DFT results

We ran DFT-HSE06 on Ba4As2HBr (R-3m) ((0001) plane strained biaxially by -1.5%) and found that its calculated band gap is 1.86 eV.